Calculated properties

1. the first intermediate in the aqueous cleavage of the B-N bond of B(OH)2-NHB(NH2)2 (a cluster model of boron nitride) by water, 3 further explicit waters, in pure water, associative path; at this point: adduct: ωB97M-V/SMD//B3LYP-D4 Wiberg index of the scissile B–N bond to the leaving group 0.86, q_IAO(central B) 0.85 e, IAO atomic charge on the departing N atom -0.86 e